DFT results

At the r2SCAN level, La12In3Al (P4/mmm) shows a net magnetic moment of 0.17 μB/atom.
At the r2SCAN+rVV10 level, monoclinic Br3FU (C2/m) shows a net magnetic moment of 0.40 μB/atom.